[r²SCAN+rVV10] As₂Ba₄Sb (I-42d): ρλ along the worst axis = 46.4 ×10⁻¹⁶ Ω m²
[r2SCAN meta-GGA] AuHfNZr (Cmcm): ρλ along the worst axis = 41.1 ×10⁻¹⁶ Ω m²